compound, system, functional, bond length d_Si–O in the product for the bond formed in the reaction [Å], shorter newly formed O-H bond length in the product [Å], length of the longer of the two newly formed O-H bonds in the product [Å]
α-cristobalite SiO2(101) with 4.9 single silanols per nm², "etch step (*O)2Si(OH)2 + H2O(g) → (*O)Si(OH)3 + *OH (H2O breaking the Si-O back bond, with a neighbouring group of the surface as the proton's relay; once the site has reacted with 1 H2O), 1.63 nm² cell", r2SCAN+rVV10, 1.64, 0.96, 0.97